* α-quartz SiO2(0001) with 9.7 geminal silanols per nm², etch step (*O)2Si(OH)2 + SF4(g) → (*O)2SiF(OH) + SF3(OH)(g) (SF4 replacing OH), 1.44 nm² cell: RPBE//r2SCAN+rVV10 (remark: r2SCAN+rVV10 missed its lab check on barriers) activation energy from the adsorbed state 1.24 eV, energy of the transition state relative to the isolated reactants 1.37 eV, reverse activation energy from the adsorbed products 1.26 eV, overall barrier including desorption (largest rise from any state to a later one) 1.37 eV
* H-saturated Si(100)-(2×1) dimer surface, one H per dimer atom, reaction Si-H* + SiH(NMe2)3 → Si-SiH(NMe2)2* + HNMe2 (ligand exchange on a hydrogen-ended surface), 1.18 nm² slab cell: r2SCAN+rVV10 (remark: not checked against measurements) activation energy from the adsorbed state 1.12 eV, apparent activation energy (TS relative to the separated reactants) 0.59 eV, reverse activation energy from the adsorbed products 0.76 eV, overall energy barrier including desorption (largest rise from any state to a later one) 1.12 eV